Calculated properties

According to GAM, the (010) surface of NaPSe3 in C2/m (7.7 Å film) has a VBM depth below vacuum of 4.4 eV.